With HSE06, we obtain for LuSc2N3 (P-3m1) a computed E_g (direct) of 1.80 eV, a mass per unit volume of 7.07 g/cc and a formation energy ΔE_cp relative to the most competing phases of 27 meV/atom.
With G0W0 with the Bethe-Salpeter equation (from r2SCAN), we obtain for Ga2MoO6 (P4_2/mnm, #136) a computed optical bandgap at the G0W0/BSE level of 1.76 eV, a lowest zero-momentum exciton energy E_X (G0W0/BSE) of 1.76 eV and a computed excitonic binding energy entering the optical bandgap of 0.27 eV.